Ag2ZnGeTeS3 in Cm, neutral Zn vacancy, Zn-rich; r²SCAN+rVV10; formation energy 2.0 eV
C₃Mo₂Sm₂ in C2/m; r2SCAN meta-GGA (remark: 4f levels left out); computed band gap 0.0 eV